First-principles data

Formula	Functional	Maximum e33 over all directions [C/m²]	Longitudinal d_max [pC/N]	Largest shear piezoelectric strain coefficient [pC/N]	Magnitude of the hydrostatic piezoelectric coefficient dh [pC/N]	Maximum g33 over all directions [mV m/N]	Maximum thickness-mode electromechanical coupling coefficient k_t² [%]
α-HgS	r2SCAN+rVV10 and r2SCAN	0.28	17.7	40.1	0.0	121	1.4